| Compound | Symmetry | Functional | Theoretical energy gap [eV] |
|---|---|---|---|
| ZnAgGaSe2S | P1 | GW (G₀W₀@r²SCAN) | 1.45 |